Computed values

Compound & Space group & Method & Remark & Result \\
\hline
GaInB$_{3}$As$_{5}$ & Cm & r2SCAN meta-GGA & - & ω$_{max}$(Γ) of the simulation cell 640.0 cm^-1; energy relative to the composition-weighted average of GaB$_{4}$As$_{5}$ and GaIn$_{4}$As$_{5}$ in their Cm forms 124.0 meV/atom \\
intermetallic Ru$_{5}$Co & P4/mmm & PET-OMat-S (machine-learned potential) & - & ω$_{max}$(Γ) of the simulation cell 235.4 cm^-1 \\
ZrSnSSe3 & Cm & PET-MAD-S 1.6+D3(BJ) (machine-learned potential) & - & ω$_{max}$(Γ) of the simulation cell 301.1 cm^-1 \\
intermetallic Mg$_{3}$Al & Fmmm & EAM (force field) & - & ω$_{max}$(Γ) of the simulation cell 300.8 cm^-1 \\
Ti$_{3}$Mn$_{3}$Ir$_{2}$RhSn$_{3}$ & Imm2 & DFT (PBEsol) & - & ω$_{max}$(Γ) of the simulation cell 273.5 cm^-1; energy relative to the composition-weighted average of TiMnRhSn and TiMnIrSn in their F-43m forms -0.753 meV/atom \\
sphalerite-type cadmium(II) selenide & - & DFT (PBEsol) & - & ω$_{max}$(Γ) of the simulation cell 166.7 cm^-1 \\
zirconium disulphide (ZrS$_{2}$) & C2/m & PET-MAD-S 1.6+D3(BJ) (machine-learned potential) & - & ω$_{max}$(Γ) of the simulation cell 352.5 cm^-1 \\
GaIn3BAs5 & Cm & r2SCAN meta-GGA & - & ω$_{max}$(Γ) of the simulation cell 588.8 cm^-1; energy relative to the composition-weighted average of GaB$_{4}$As$_{5}$ and GaIn$_{4}$As$_{5}$ in their Cm forms 102.1 meV/atom \\
ZnCd$_{3}$Hg$_{2}$Se$_{4}$Te$_{2}$ & Cm & DFT (PBEsol) & - & ω$_{max}$(Γ) of the simulation cell 182.9 cm^-1; energy relative to the composition-weighted average of Cd$_{2}$HgSe$_{2}$Te and Zn$_{2}$HgSe$_{2}$Te in their P3m1 forms 6.505 meV/atom \\
zirconium molybdenum tungsten oxide (ZrMoWO$_{8}$) & P3m1 & r²SCAN+D3(BJ) & - & ω$_{max}$(Γ) of the simulation cell 1042 cm^-1 \\
Sn$_{2}$SiC & Cm & MACE-MPA-0 (machine-learned potential) & - & ω$_{max}$(Γ) of the simulation cell 478.4 cm^-1 \\
B$_{3}$PN$_{2}$ & Cmcm & r²SCAN+rVV10 & - & ω$_{max}$(Γ) of the simulation cell 1221 cm^-1 \\
Pb2SnSTeSe & C2 & r2SCAN meta-GGA & - & ω$_{max}$(Γ) of the simulation cell 176.0 cm^-1 \\
zirconium silicon telluride (ZrSiTe) & P4/nmm & HSE06+D3(BJ) & doubtful: it relaxed to a cell whose proportions differ from the given one's by over 8% & ω$_{max}$(Γ) of the simulation cell 360.7 cm^-1 \\
SrBiAsO$_{6}$ & P312 & DFT (PBEsol) & - & ω$_{max}$(Γ) of the simulation cell 638.6 cm^-1; energy relative to the composition-weighted average of SrBi$_{2}$O$_{6}$ and SrAs$_{2}$O$_{6}$ in their P-31m forms 24.85 meV/atom \\
LuAlBr$_{4}$Cl$_{2}$ & C2 & optB88-vdW & - & ω$_{max}$(Γ) of the simulation cell 329.9 cm^-1; energy relative to the composition-weighted average of LuAlCl$_{6}$ and LuAlBr$_{6}$ in their C2 forms 0.717 meV/atom \\